Computed values

1. organosilicate glass (SiCOH) with two methyl groups to three Si (modelled as Si27C18O45H54), reaction Si-CH3 + H2 → Si-H + CH4 of one molecule with one Si-CH3 bond, at one 1.83 Å bond picked as typical, with the attacked Si bonded to 3 O and 1 C, and the leaving C to 3 H and 1 Si at angles of 109°, 110° and 113° to the bond: r2SCAN+rVV10 (remark: not checked against measurements; the glass is a bond-switching model) insertion energy of the intact molecule from the gas phase to a site beside the bond in the empty glass -0.09 eV
2. HBr-modified wurtzite ZnO(10-10) (6.0 molecules/nm² adsorbed on the clean surface), reaction HBr(g) → HBr(surface, split or whole), in-plane supercell area: 1.34 nm2: rev-vdW-DF2//r2SCAN+rVV10 (remark: not checked against measurements; a rebuilt layer, which a real surface needn't reach) average reaction energy from zero to this coverage -1.97 eV, mean reaction energy between 4.5 nm⁻² and this coverage -1.16 eV
3. CCHCH(O)CCC adsorbate on Ru(10-11): r2SCAN+rVV10//rev-vdW-DF2 (remark: the same calculation in rev-vdW-DF2 missed its lab check) ΔE<sub>f</sub> (vs. CH<sub>4</sub>(g), H<sub>2</sub>O(g), H<sub>2</sub>(g)) 7.25 eV
4. Sc-Ta co-doped m-Hf<sub>0.5</sub>Zr<sub>0.5</sub>O<sub>2</sub> (P21/c), 6.25 cat% Sc and 6.25 cat% Ta, stress-free, Hf<sub>14</sub>Zr<sub>14</sub>Sc<sub>2</sub>Ta<sub>2</sub>O<sub>64</sub> SQS supercell, one configuration: HSE06 one third of the trace of the static dielectric tensor at fixed strain 18.5, smallest eigenvalue of the static ε<sub>r</sub> tensor at zero strain change 15.5, intermediate principal low-frequency dielectric constant at constant strain, ionic plus electronic 19.2, greatest principal value of the static relative permittivity tensor at zero strain change 20.9
5. Si<sub>4</sub>O<sub>5</sub>N<sub>2</sub> glass, one H2O molecule, at the bottleneck of one simulation cell, within a ring of 8 Si, 4 N and 4 O, centered 1.59 Å from the nearest atom of the unperturbed glass, shortest contact H···O 1.38 Å: PBE0-D3(BJ) on r2SCAN+rVV10 geometries (remark: not checked against measurements; a learned potential made the glass; for the intact gas, which may also react with the glass) energy barrier for permeation from the gas phase to the highest saddle point on the most favourable path through the glass 0.89 eV, activation energy for diffusion, from the most stable site to the top of the easiest path through the glass 1.56 eV
6. MoCl<sub>5</sub> on am-HfO<sub>2</sub> with a surface OH concentration of 6.7×10¹⁴ cm⁻², non-dissociative adsorption, θ = 0.84 nm⁻²: r2SCAN+rVV10 (remark: one small patch, and a learned potential made the glass; a bond of the surface opens) slab deformation energy 3.70 eV, molecular deformation energy on adsorption 1.74 eV, ΔE<sub>int</sub> of the deformed adsorbate and slab -8.31 eV, adsorption energy contribution from nonlocal vdW correlation -0.64 eV, ΔE<sub>ZPE</sub> on adsorption 0.03 eV, maximum harmonic frequency of the adsorbate 808 cm^-1
7. a-SiO<sub>2</sub> (4.1 OH/nm²), bis(cyclopentadienyl)cobalt adsorbed on a full inhibitor layer of bis(dimethylamino)dimethylsilane (bound by SiMe2(NMe2)2 + H* → SiC4H12N* + C2H7N; 2.1 per nm²), 1.45 nm² periodic slab model: HSE06-D3(BJ)//r2SCAN+rVV10 (remark: not checked against measurements; one patch of a glass that a learned potential made; the slab has a lower form) molecular ΔE<sub>ads</sub> (negative for binding) -0.76 eV
8. hydroxylated α-Al<sub>2</sub>O<sub>3</sub>(0001) slab carrying 15.3 bridging OH groups per square nanometer of surface, Al atom (in C2H6Al; bonded to 2 C, and to 2 O of the surface) of the adsorbed product of the step O-SiMe3* + AlMe3 → O-AlMe2* + SiMe4 (earlier: SiMe3(NMe2) binds at O-H and loses NMe2 as HNMe2), areal coverage of 0.73 per square nanometer: HSE06 ΔSCF on r2SCAN+rVV10 geometries (remark: its lab check passed, but had no case like this; the product may have lower forms) binding energy offset of the aluminum 2p3/2 photoemission peak from the substrate's own peak -0.25 eV
9. clean Si<sub>0.75</sub>Ge<sub>0.25</sub>(001)-(2×1), coherently strained to the Si lattice constant (−1.0%), reaction SiH4(g) → SiH3* + H* (dissociative adsorption; SiH3 goes to the Ge atom and H to the Si atom) at the two atoms of one dimer (bare Si and bare Ge), 2.36 nm² simulation cell: transition-state theory on rev-vdW-DF2//r2SCAN+rVV10 (remark: r2SCAN+rVV10 missed its lab check on barriers; one random arrangement of the alloy) log10 of the rate constant in s⁻¹ from the adsorbed state at 800 °C 10.2, log10 of the rate constant in s⁻¹ from the adsorbed state at 1000 °C 10.6
10. the gas-phase dissociation Si(OMe)2(OtBu)⁺ → Si(OMe)2⁺ + OtBu: ωB97M-V//ωB97X-D3(BJ) (remark: not checked against measurements) dissociation energy D_0 5.62 eV
11. SiHCl(ads) → SiH(ads) + Cl(ads) on CoSi(100) with mixed Co/Si termination: optB88-vdW//rev-vdW-DF2 (remark: not checked against measurements) surface reaction energy ΔE, each adsorbate in its own cell 0.16 eV
12. t-HfO<sub>2</sub>:Lu (P42/nmc) with 18.8% Lu on the cation sublattice and 4.69% charge-compensating V_O on the O sublattice, stress-free, Hf<sub>26</sub>Lu<sub>6</sub>O<sub>61</sub> SQS supercell, one configuration: r2SCAN+rVV10 (remark: this method missed its lab check; the tetragonal cell is distorted, and is tetragonal only on average; nearer to cubic than to tetragonal) one third of the trace of the static dielectric tensor at fixed strain 26.5, smallest eigenvalue of the static ε<sub>r</sub> tensor at zero strain change 23.7, intermediate principal low-frequency dielectric constant at constant strain, ionic plus electronic 26.1, greatest principal value of the static relative permittivity tensor at zero strain change 29.6